Calculated properties

* TeSe2 in R-3m, Fe on Te's site: r2SCAN+rVV10 with HSE06 band edges (remark: further charges may be stable) ε(+/−) − Ev 0.12 eV, Ec − ε(+/−) 0.28 eV
* Na3SiSe4 in P21/c, Si vacancy, site 4e at 0.11 0.22 0.03: r2SCAN+rVV10 with HSE06 band edges (remark: further charges may be stable) ε(0/−) − Ev 1.92 eV, Ec − ε(0/−) 0.82 eV, ε(−/2−) − Ev 2.33 eV, Ec − ε(−/2−) 0.41 eV
* Se8 Sn3 Te1 in R-3m, rhombohedral, Sn self-interstitial: HSE06 hybrid DFT (remark: further charges may be stable) ε(2+/+) − Ev 0.26 eV, Ec − ε(2+/+) 0.05 eV, ε(+/0) − Ev 0.29 eV, Ec − ε(+/0) 0.01 eV
* monoclinic HfO2 in P21/c, interstitial Ta: HSE06 hybrid DFT ε(2+/+) − Ev 4.14 eV, Ec − ε(2+/+) 1.58 eV, ε(+/0) − Ev 4.58 eV, Ec − ε(+/0) 1.13 eV, ε(0/−) − Ev 4.98 eV, Ec − ε(0/−) 0.73 eV
* Ca1 Cd1 Se4 Sn2 in P2/m, monoclinic, Li at the Ca position: HSE06 hybrid DFT ε(0/−) − Ev 0.00 eV, Ec − ε(0/−) 0.27 eV
* LiNbO3-type zinc metatitanate, N at the O position: r2SCAN with HSE06 band edges ε(0/−) − Ev 1.67 eV, Ec − ε(0/−) 2.90 eV
* Li1 O8 Ta3 in C2/c, monoclinic, Ta-on-Li antisite: DD-RSH-CAM ε(4+/3+) − Ev 4.54 eV, Ec − ε(4+/3+) 1.67 eV, ε(3+/2+) − Ev 4.98 eV, Ec − ε(3+/2+) 1.23 eV
* Ba2 Bi1 In1 S5 in Cmc2_1, orthorhombic, Ba monovacancy, 4a (0, 0.13, 0.37): HSE06 hybrid DFT (remark: further charges may be stable) ε(2+/2−) − Ev 0.79 eV, Ec − ε(2+/2−) 1.49 eV